NiCo3 [No. 59] by DFT-r2SCAN => magnetic moment 1.5 μB/atom
RhNb5Ta2 [No. 139] by DFT (LDA) => density of states N(E) averaged over approximately EF ± 0.4 eV 0.852 states/eV per atom
Au2Ca2Ba [No. 139], gold-site gallium (Ga_Au), 1-in-10 replacement by DFT-PBEsol => density of states N(E) averaged over approximately EF ± 0.4 eV 0.817 states/eV per atom
tetradymite-type Sb2SeTe2 [No. 166], tellurium-site silicon (Si_Te), 1-in-14 replacement by optB86b-vdW (remark: doubtful: the k-points may have missed a band edge, or a crossing of bands) => theoretical electronic gap between occupied and empty levels 0.051 eV
Pd4LaCaGe2(11-20) [No. 187], thickness t = 8.7 Å by DFT-PBEsol => electron work function 3.9 eV
SnCoLaN [No. 129] by DFT-PBEsol => volume 18 Å³/atom
Ca (calcium), thin film exposing the (0001) face, ≈13-Å-thick layer by EV93 => density of states N(E) averaged over approximately EF ± 0.2 eV 1.388 states/eV per atom
ScPo (scandium polonide) [No. 194] by r²SCAN+D3(BJ) => ΔHf -0.8 eV/atom
Rb2Sb2Al2O7 [No. 164], oxygen-site chlorine (Cl_O) (5-fold site), 1-in-14 replacement by r²SCAN+D4 => theoretical maximum bandgap in the neighbourhood of the Fermi energy 1.936 eV, theoretical electronic gap between occupied and empty levels 1.014 eV
HfZr4Zn3 [P4/mmm] by DFT-HSE06 => density of states N(E) averaged over approximately EF ± 0.4 eV 0.577 states/eV per atom
MoRaF6 [No. 166], fluorine-site chlorine (Cl_F), 1-in-18 replacement by DFT-r2SCAN (remark: doubtful: the cells may differ in a second way, such as a distortion that only some of them made, so their differences needn't come from the stated change) => theoretical maximum bandgap in the neighbourhood of the Fermi energy 2.090 eV, theoretical electronic gap between occupied and empty levels 0.445 eV
BeZn2S3 [Imm2], (010) surface, 16.5 Å film by DFT-PBEsol => surface energy 0.6 J/m^2
YFBr2, neutral yttrium-site vacancy (V_Y) in a sheet, 36-site supercell by DFT-HSE06 => VBM depth below vacuum 7.0 eV
ordered Mg0.25Cd0.75Te [No. 38] by LC-ωPBE => theoretical maximum bandgap in the neighbourhood of the Fermi energy 6.485 eV, theoretical electronic gap between occupied and empty levels 6.485 eV
MnC2O6 [No. 148], 2D sheet, 4-layer by HISS => magnetic moment 0.3 μB/atom
MgLa2GeO6 [R-3], Pt substituting for Ge, 1 in 4 by DFT-PBEsol => theoretical maximum bandgap in the neighbourhood of the Fermi energy 3.162 eV, theoretical electronic gap between occupied and empty levels 3.162 eV
PdTi2ZrSi4 [No. 6], silicon-site germanium (Ge_Si) (next to 2 Pd, 2 Si and 4 Ti), 25% Ge doping by DFT (LDA) => density of states N(E) averaged over approximately EF ± 0.4 eV 0.524 states/eV per atom
TiSbTe [Immm] by WC => theoretical bandgap 0.0 eV
Au2Sc2Mg [No. 127] by PET-OMat-S (machine-learned potential) => G_VRH 34.07 GPa, Hill-averaged Young's modulus 90.01 GPa, elastic stiffness constant C11 117.9 GPa, elastic stiffness constant C12 68.45 GPa, elastic stiffness constant C13 65.52 GPa, elastic stiffness constant C33 119.1 GPa
Hf4C2SiGe [No. 187] by DFT-PBEsol => density of states N(E) averaged over approximately EF ± 0.4 eV 0.340 states/eV per atom
ordered Sr0.5Ca0.5F [No. 166], fluorine-site oxygen (O_F), 12.5% O doping by DFT-PBEsol (remark: doubtful: the average over energy may be far from the value at the Fermi level itself, and can even change the other way) => density of states N(E) averaged over approximately EF ± 0.4 eV 0.286 states/eV per atom
Rh3Pt5 [I4/mmm], neutral Pt vacancy (next to 6 Pt and 6 Rh), 32-atom cell by DFT-r2SCAN => mean radial shift ⟨Δr⟩ of the defect's first neighbours (negative if inward) -0.068 Å, maximum displacement of a host atom from its unrelaxed position 0.089 Å
NbSe2 [P-6m2], Sr substituting for Nb (site 1 of 3), 1 in 12 by HSE12s => density of states N(E) averaged over approximately EF ± 0.4 eV 0.564 states/eV per atom
Pd7NiB4 [No. 8] by DFT-PBEsol (remark: doubtful: the cell and its end members may not have kept one structure) => ΔH_mix relative to Pd2B (Pnnm) and Ni2B (Pnnm) 36.35 meV per atom